DFT results

* orthorhombic YNbRh2Bi2 (Pmn2_1): r²SCAN root-mean-square displacement of Y along one axis at 298 K 0.073 Å, root-mean-square displacement of Nb along one axis at 298 K 0.069 Å, root-mean-square displacement of Rh along one axis at 298 K 0.074 Å, root-mean-square displacement of Bi along one axis at 298 K 0.072 Å
* melilite-type Eu2MgSi2O7: r²SCAN root-mean-square displacement of Eu along one axis at 298 K 0.087 Å, root-mean-square displacement of Mg along one axis at 298 K 0.079 Å, root-mean-square displacement of Si along one axis at 298 K 0.071 Å, root-mean-square displacement of O along one axis at 298 K 0.095 Å
* In3Al5O12 (Ia-3d): r²SCAN root-mean-square displacement of In along one axis at 298 K 0.067 Å, root-mean-square displacement of Al along one axis at 298 K 0.060 Å, root-mean-square displacement of O along one axis at 298 K 0.073 Å
* monoclinic bismuth nickel manganese oxide (Bi2NiMnO6) (C2/c): r2SCAN+U root-mean-square displacement of Bi along one axis at 298 K 0.078 Å, root-mean-square displacement of Ni along one axis at 298 K 0.067 Å, root-mean-square displacement of Mn along one axis at 298 K 0.058 Å, root-mean-square displacement of O along one axis at 298 K 0.085 Å